Within HSE06+SOC, p-type transport in tetragonal Sr₄PtTi₃O₁₂ (space group No. 83) is found to have a thermopower S with 1e+18 carriers/cm³ at 600 K of 716 uV/K, a thermopower S with 1e+19 carriers/cm³ at 600 K of 518 uV/K, a thermopower S with 1e+20 carriers/cm³ at 600 K of 319 uV/K and a thermopower S with 1e+21 carriers/cm³ at 600 K of 121 uV/K.
Holes in Ba5Zn2(BO3)4F2 (space group C2/c) was studied in r2SCAN+SOC (remark: The holes are so heavy that they may hop rather than move in bands, which the calculation assumes), where its peak τ-scaled power factor σS²/τ at 300 K equals 1.5 ×10¹⁰ W/(m K² s), its peak τ-scaled power factor σS²/τ at 600 K equals 2.1 ×10¹⁰ W/(m K² s) and its peak τ-scaled power factor σS²/τ at 900 K equals 3.0 ×10¹⁰ W/(m K² s).